First-principles data

formula	symmetry	method	computed band gap [eV]
monoclinic MgV8O20	Pm	HSE06	0.00
tetragonal BaRuAsF	P4/nmm	HSE06	0.00
BiCuS	Pnma	HSE06	0.36
monoclinic LiYbW2O8	P2/c	HSE06	4.64
monoclinic Na3Ce2ThS6	C2/m	HSE06	0.00
orthorhombic La2MnN4	Pnma	r²SCAN	0.00
orthorhombic Ca(HF2)2	Fddd	HSE06	10.15
orthorhombic C16H8S3	Pmn21	HSE06	2.85